compound; case; functional; remark; ΔE_rxn (separated products) [eV]; ΔE(ads. products), pre-desorption reaction energy [eV]; desorption energy of the gas-phase product [eV]
otherwise Cl-covered Si(001)-2×1; reaction H* + H* → H2(g) (recombinative desorption) at the two atoms of one dimer (Ge-H and Ge-H), 2.36 nm² cell; RPBE//r2SCAN+rVV10; not checked against measurements; 1.02; 1.06; -0.03